With r2SCAN, we obtain for an O atom (bonded to 3 In; to 4 In without the defect; 3.66 Å from the defect) at an O vacancy (charge 0; the missing O was bonded to 4 In; nearest metals In at 1.7 Å, In at 2.3 Å, In at 2.6 Å, In at 2.7 Å and Ga at 3.4 Å) in amorphous mixed oxide of indium, gallium and zinc in the atomic proportions 10:1:1 (remark: such values missed their lab check; a learned potential made the glass; it may ionize in a larger cell) an electric quadrupole coupling constant C_Q of the O-17 nucleus of -3.24 MHz and an electric-field-gradient (EFG) asymmetry η of 0.87. With HSE06 on r2SCAN geometries, we obtain for an O atom (bonded to 1 Ga and 2 Zn; to 2 Ga and 2 Zn without the defect; 2.00 Å from the defect) at an O vacancy holding one H (charge +1; as H on metal; the missing O was bonded to 1 In, 1 Ga and 2 Zn; nearest metals Ga at 2.0 Å, Zn at 2.2 Å, Zn at 2.4 Å, In at 3.0 Å and Ga at 3.1 Å) in amorphous InGaZnO4 (remark: such values missed their lab check; a learned potential made the glass) an electric quadrupole coupling constant C_Q of the O-17 nucleus of 5.43 MHz.